Ca3PI3 [I4132]
functional: HSE06
theoretical VBM–CBM gap: 2.9 eV

CsBa2NpO5 (cesium barium neptunium oxide) [Immm]
functional: HSE06
theoretical VBM–CBM gap: 3.0 eV